Computed values

sublimation 1/3 Sn3(Me)6S3(s) → SnC2H6S(g), molecular solid, space group P43212, 4 formula units in the primitive cell; rev-vdW-DF2 (remark: this method missed its lab check on differences between like compounds; this functional's sublimation energies depend on the pseudopotentials); heat of sublimation at 298 K 199.5 kJ mol⁻¹
solid Er(iPr-guan)3, molecular crystal, space group P-1, 2 formula units per primitive cell; r2SCAN-D4//rev-vdW-DF2 (remark: the same calculation in rev-vdW-DF2 missed its lab check on differences between like compounds); heat of sublimation at 298 K 128.2 kJ mol⁻¹